DFT results

According to r2SCAN+rVV10, a C atom (in a molecule with no bond to the surface; bonded to H, 2 C and Co; one of 5 alike) of intact adsorbed CoCp(CO)2 on α-cristobalite SiO2(101) with 4.9 single silanols per nm² (coverage 0.61 per nm²) has a bonded C–H distance of 1.08 angstrom, a minimum C–C bond length of 1.41 angstrom, a largest bond length d(C–C) of 1.44 angstrom, a bonded C–Co distance of 2.09 angstrom and a height relative to the topmost heavy atom of the surface before adsorption of 1.7 angstrom.